Calculated properties

When the initial uptake of MoO2Cl2 after the inhibitor (dimethylamino)trimethylsilane (100 Pa; a layer with a one-molecule gap in each cell wherever it stays) on clean Mo(110) compared with amorphous HfO2 with an OH density of 6.7 nm⁻² (precursor pressure of 10 Pa) is calculated with transition-state theory on r2SCAN+rVV10 (no better than guessing on published processes) (remark: this method missed its lab check on sticking probabilities; first steps on ideal surfaces, not a film's selectivity; one patch of a glass that a learned potential made; this approach missed its lab check on selectivity; uptake on Mo(110) may be too high), the log10 of the uptake rate on Mo(110) over that on HfO2 (250 °C) is 0.0.